Computed values

Within ωB97M-V/SMD//B3LYP-D4 with 12 explicit outer waters, the ionization of [SiF₂(OH)₂(H₂O)] in water to its conjugate base [SiF₂(OH)₃]⁻ and H⁺ (remark: this method missed its lab check; the method's mean absolute error on like measurements is 1.6 log units) is found to have a pKa (25 °C) of 2.1 and a standard Gibbs free energy change for the reaction at 25 °C of 11.8 kJ mol⁻¹. Within HSE06, nitrogen substituting for oxygen in amorphous indium gallium zinc oxide (In:Ga:Zn = 2:3:1) (in place of an O atom that was bonded to two Ga (1.95, 2.12 Å) and two In (2.13, 2.30 Å)) (remark: a learned potential made the glass; not checked against measurements, and a related check on crystals missed; one site in one model) is found to have an incorporation energy of ½N₂ into the O vacancy (initial charge 0, final charge -1, Fermi energy at the CBM, negative if exothermic) of -0.31 eV and an incorporation energy of ½N₂ into the O vacancy (initial charge +2, final charge -1, Fermi energy at the CBM, negative if exothermic) of -0.63 eV.